* Li8PbO6 (R-3), interstitial Pb: r2SCAN with HSE06 band edges zero phonon line (electron capture at charge +4) 2.35 eV, relaxation energy (electron capture at charge +4) 1.15 eV, mean phonon energy (electron capture at charge +4) 47 meV, lower bound on the Huang Rhys factor (electron capture at charge +4) 24.6, classical barrier to nonradiative capture (electron capture at charge +4) 0.31 eV, emission peak if radiative (electron capture at charge +4) 1.20 eV
* MgO, In substitutional on Mg (In_Mg), in the growth that favours it most: r2SCAN with HSE06 band edges (remark: further charges may be stable) formation energy with Fermi level in mid gap 0.75 eV
* matlockite-type BiOCl, C substitutional on O (C_O), in the growth that favours it most: r2SCAN+rVV10 with HSE06 band edges (remark: further charges may be stable) formation energy with Fermi level at valence band top (charge +2) 0.08 eV
* film of tetragonal InGaAs2 (001) [zincblende (100)] on cubic InAs (100), coincidence cell 4: r2SCAN+rVV10 work of separation 1.84 J/m²
* Bi2Se3/SnS van der Waals heterostructure: HSE06 with a spin-orbit shift (remark: unreliable, as it has next to no gap) theoretical lower sheet's gap 2.126 eV, theoretical upper sheet's gap 0.792 eV
* VFe4Ir (C2/m): r2SCAN+SOC orbital moments (spins along [1 0 0.47], V) -0.009 μB, orbital moments (spins along [1 0 0.47], Ir) 0.079 μB, orbital moments (spins along b, V) -0.032 μB, orbital moments (spins along b, Ir) 0.086 μB
* CeKB12 (Fm-3m): r2SCAN site moments (Ce) 0.99 μB
* C8H7CuO2S (Pc), p-type carriers: HSE06+SOC Seebeck coefficient at 900 K (doping 1e+18 per cm³) 581 μV/K, Seebeck coefficient at 900 K (doping 1e+19 per cm³) 383 μV/K, Seebeck coefficient at 900 K (doping 1e+20 per cm³) 185 μV/K
* C22H14N4O4 (P-1): r2SCAN+rVV10 shifted to the HSE06 gap direct absorption at 589 nm 13 per μm
* InMg2Ca6 (P-3m1): r2SCAN universal anisotropy index 6.2
* Cd2Na14O9 (P-3), Na antisite on the Cd site (Na_Cd), in the growth that favours it most: r2SCAN with HSE06 band edges (remark: further charges may be stable) formation energy with Fermi level at valence band top (charge 0) 0.62 eV
* PtCoAsO6 (P-31c): HSE06 theoretical band gap 0.96 eV
* amorphous As–Sb–Se (11 at.% As, 10 at.% Sb and 79 at.% Se): r2SCAN+rVV10 mean coordination 2.211, formation energy -0.017 eV/atom
* AuAg5Te6 (C2/m): r2SCAN+rVV10 field gradient Vzz (Au) -6.83 ×10²¹ V/m², field gradient's asymmetry (Au) 0.03, quadrupole coupling size (Au) 90.3 MHz, highest NQR line (Au) 45.2 MHz
* AlGa3N4 (Cm): r2SCAN (remark: signs depend on the cell's orientation) second-harmonic coefficient (d11) 0.19 pm/V
* Ni6MnZr (P4/mmm): r2SCAN+SOC orbital moments (spins along c, Mn) 0.015 μB, orbital moments (spins along a, Mn) 0.013 μB